Within HSE06 on r²SCAN geometries, an O atom (bonded to 1 In, 2 Ga and 1 Zn; 3.86 Å from the defect) at interstitial H (charge -1; as a hydroxyl; nearest metals Ga at 2.4 Å, In at 2.5 Å, In at 2.6 Å, In at 2.8 Å and Ga at 3.0 Å) in low-density amorphous InGaZnO4 (4.75 g/cm³) (remark: such values missed their lab check; a learned potential made the glass; it may ionize in a larger cell; metals trap two of the electrons, and in HSE06 such forms are almost never as stable as charge +1; the sign means little, as η is near 1) is found to have a ¹⁷O C_Q of -3.56 MHz.